Calculations on a neutral O vacancy (site 1 of 3) in SrIrZnO5 (space group C2/c) (32-atom cell) with r2SCAN+D3(BJ) yield a density of states within about 0.4 eV of the Fermi energy of 0.338 states/eV per atom, a spin polarization P close to the Fermi level of -18.63 %, a total magnetization of the cell of 5.988 μ_B and a largest atomic spin magnetic moment of 0.866 μ_B.
Calculations on a neutral N interstitial in Ca2PtAu (space group Fm-3m) (32-atom cell, from the pure elements) with PET-OMat-S (machine-learned potential) yield an E_f of 0.28 eV.